{"formula": "ordered Hf₂.₅Ti₂.₅Si₃", "sg": "Amm2, No. 38", "xc": "r2SCAN", "average Hf Bader charge [e]": 1.15, "average Ti Bader charge [e]": 1.14, "average Si Bader charge [e]": -1.91}
{"formula": "simple cubic Bi", "sg": "Pm-3m", "xc": "r2SCAN+rVV10", "average Bi Bader charge [e]": 0.00}
{"formula": "MnRh₆Zn", "sg": "P4/mmm, No. 123", "xc": "r2SCAN", "average Mn Bader charge [e]": 0.92, "average Rh Bader charge [e]": -0.24, "average Zn Bader charge [e]": 0.55}
{"formula": "C₂H₇N₃O₃", "sg": "Pna2₁, No. 33", "xc": "r2SCAN+rVV10", "average C Bader charge [e]": 0.98, "average H Bader charge [e]": 0.45, "average O Bader charge [e]": -0.86, "average N Bader charge [e]": -0.84}
{"formula": "Zr5Nb", "sg": "Cmmm", "xc": "r2SCAN", "average Zr Bader charge [e]": 0.23, "average Nb Bader charge [e]": -1.13}
{"formula": "YRhPdAu", "sg": "Pmmm, No. 47", "xc": "r2SCAN", "average Y Bader charge [e]": 1.73, "average Rh Bader charge [e]": -0.56, "average Pd Bader charge [e]": -0.48, "average Au Bader charge [e]": -0.69}
{"formula": "YAuZn₄", "sg": "P-6m2, No. 187", "xc": "r2SCAN", "average Y Bader charge [e]": 1.71, "average Au Bader charge [e]": -1.23, "average Zn Bader charge [e]": -0.12}
{"formula": "Li3UN3", "sg": "Pm-3m", "xc": "r2SCAN", "average Li Bader charge [e]": 0.88, "average U Bader charge [e]": 2.51, "average N Bader charge [e]": -1.71}
{"formula": "PtAuTe₄", "sg": "C2/m, No. 12", "xc": "r2SCAN+rVV10", "average Pt Bader charge [e]": -0.43, "average Au Bader charge [e]": -0.30, "average Te Bader charge [e]": 0.18}
{"formula": "ZrTi3Zn8", "sg": "P3m1", "xc": "r2SCAN", "average Zr Bader charge [e]": 1.23, "average Ti Bader charge [e]": 1.07, "average Zn Bader charge [e]": -0.56}
{"formula": "HfZrAs2S2", "sg": "Imm2", "xc": "r2SCAN", "average Hf Bader charge [e]": 2.01, "average Zr Bader charge [e]": 1.93, "average As Bader charge [e]": -0.82, "average S Bader charge [e]": -1.15}
{"formula": "YAgIn₂", "sg": "I4/mmm, No. 139", "xc": "r2SCAN", "average Y Bader charge [e]": 1.55, "average Ag Bader charge [e]": -0.74, "average In Bader charge [e]": -0.41}